Crystal, Symmetry, Case, Functional, Remark, Result
FeCoB₂, "P2₁/m, #11", -, GGA-PBEsol, -, density of states within about 0.2 eV of the Fermi level 0.653 states/eV per atom; spin polarisation near the Fermi level -68.07 %; largest spin moment on one atom 1.069 μB
TaNb3AsP3, Cm, +3% biaxial strain in the (001) plane, vdW-DF, doubtful, density of states within about 0.2 eV of the Fermi level 0.163 states/eV per atom
Hf2CAl, Imm2, -, GGA-PBEsol, -, density of states within about 0.2 eV of the Fermi level 0.594 states/eV per atom; mean Fermi velocity 2.927 10⁵ m/s
PtNi₃Al₄, "R3, #146", -, GGA-PBE, -, density of states within about 0.2 eV of the Fermi level 0.255 states/eV per atom
ordered Rb₀.₅K₀.₅Ag, "Fm3̄m, #225", pressure: 2 GPa, GGA-PBEsol, -, density of states within about 0.2 eV of the Fermi level 0.141 states/eV per atom
RbCeOSe, "Pmm2, #25", under biaxial strain of +1.2% in the (001) plane, GGA-PBEsol, -, "density of states within about 0.2 eV of the Fermi level 1.528 states/eV per atom; mean Fermi velocity 0.421 10⁵ m/s; spin polarisation near the Fermi level 97.75 %; largest spin moment on one atom 0.758 μB; energy relative to the unstrained cell 1.394 meV/atom; mean in-plane stress, positive in tension 0.567 GPa"
ordered Zr₀.₂₅Ti₀.₇₅Si, "Pm, #6", -3.6% axial strain in the [100] direction, GGA-PBEsol, -, "density of states within about 0.2 eV of the Fermi level 0.281 states/eV per atom; energy relative to the unstrained cell 17.91 meV/atom; uniaxial stress, positive in tension -10.43 GPa"
Al₂GaNAs₂, "P3m1, #156", -, PBE+D3(BJ), -, density of states within about 0.2 eV of the Fermi level 0.101 states/eV per atom
BaLuAl₄Ge₄, "P2/m, #10", -, r²SCAN, -, density of states within about 0.2 eV of the Fermi level 0.212 states/eV per atom
alpha-TiO, -, -, TPSS, -, density of states within about 0.2 eV of the Fermi level 0.357 states/eV per atom
SnTe₂, "P6₃mc, #186", -, r2SCAN+rVV10, doubtful, density of states within about 0.2 eV of the Fermi level 0.331 states/eV per atom
Pd₂Cu₃, "P4/mmm, #123", shear strain of +3.38% between the [110] and [001] directions, GGA-PBE, doubtful, density of states within about 0.2 eV of the Fermi level 0.399 states/eV per atom
Tl₄AsF, "R3̄m, #166", +3% axial strain in the [112̄0] direction, GGA-PBEsol, -, density of states within about 0.2 eV of the Fermi level 0.374 states/eV per atom
KNi₂Se₂, "I4/mmm, #139", -, LAK, -, density of states within about 0.2 eV of the Fermi level 1.053 states/eV per atom
NiAs-type AuSn, -, under biaxial strain of +1% in the (101̄0) plane, GGA-PBEsol, -, "density of states within about 0.2 eV of the Fermi level 0.321 states/eV per atom; mean Fermi velocity 11.37 10⁵ m/s; mean in-plane stress, positive in tension 0.677 GPa"
MgTiCo₆C₂, "P4/mmm, #123", -2% axial strain in the [100] direction, GGA-PBE, "doubtful: the average over energy may be far from the value at the Fermi level itself, and can even change the other way", density of states within about 0.2 eV of the Fermi level 0.446 states/eV per atom